DFT results

Crystal, Space group, System, Functional, Remark, Result, experimental value
PbLi₂SiSe₄, "Pmm2, no. 25", at 2 GPa, PBEsol, -, volume 20.0 Å³/atom, -
alpha-Al₂O₃, -, at 10 GPa, HSE06@PBE, -, theoretical band gap 8.47 eV, "Al2O3 (α (sapphire), R-3c) at ambient pressure: band gap = 8.8 eV"
ordered MgS₀.₈Se₀.₂, "R3m, no. 160", -, PET-MAD-S 1.6 (machine-learned potential), without LO-TO splitting, top optical phonon 408 cm-1, -
Ni3Sb, P63/mmc, "+1.5% biaxial strain in the (0001) plane, other dimensions held", WC, -, density of states within about 0.2 eV of the Fermi level 0.838 states/eV per atom, -
FeCoNi2B4, Pm, -, revTPSS, -, density of states within about 0.2 eV of the Fermi level 0.426 states/eV per atom, -
W, Fm-3m, -, GFN1-xTB (tight binding), doubtful: the cell is unstable against strain in DFT, shear modulus (Hill average) 31.14 GPa; Young's modulus (Hill average) 90.14 GPa; elastic constant C11 293.4 GPa; elastic constant C12 283.4 GPa; elastic constant C44 81.31 GPa; Poisson's ratio (Hill average) 0.448, "W (Im-3m): shear modulus = 150 GPa, Young's modulus = 400 GPa (wire); W (bcc, Im-3m): Poisson's ratio = 0.28"
SnSb2Te4, -, sheet, r2SCAN, -, ionization energy 4.87 eV, -
ordered Hf₁.₅Ti₁.₅C₂, "P3m1, no. 156", at 8 GPa, r2SCAN, -, volume 13.2 Å³/atom, -